Calculated properties

compound; symmetry; system; theory; result; measured
chalcopyrite AgGaS2; I-42d; +2% biaxial strain in the (001) plane; HSE06@PBE; calculated VBM–CBM gap 2.01 eV; unstrained AgGaS2 (chalcopyrite, I-42d): band gap = 2.55 eV
GeSi2; I-4m2; -1% uniaxial strain along [001]; DFT (PBE); calculated minimum direct band gap 0.505 eV; -